Task: estimate the DFT-r2SCAN result for ScAl$_3$SiC$_4$ [P3m1].
Answer: computed band gap 0.9 eV

Q: What does DD-r²SCANH with spin-orbit coupling give for Na$_4$Sn$_2$Si$_3$O$_{12}$ [R-3c]?
A: The computed band gap is 7.4 eV.

Q: What does DFT-HSE06 give for Na2O [Fm-3m]?
A: The computed band gap is 3.5 eV.

Task: estimate the DFT-HSE06 result for kermesite (Sb$_2$OS$_2$).
Answer: computed band gap 2.0 eV

Task: estimate the DFT-r2SCAN result for Cu2InNbSe4 [Ama2].
Answer: computed band gap 1.5 eV

Task: estimate the DFT-HSE06 result for Sr$_2$YSbO$_6$ [C2/m].
Answer: computed band gap 5.7 eV

Q: What does HSE06+D3 give for Cu$_2$Al$_2$SeS$_3$ [C2]?
A: The computed band gap is 3.0 eV.

Q: What does an optimally tuned hybrid with spin-orbit coupling give for TlAlO$_2$ [R32]?
A: The computed band gap is 3.8 eV.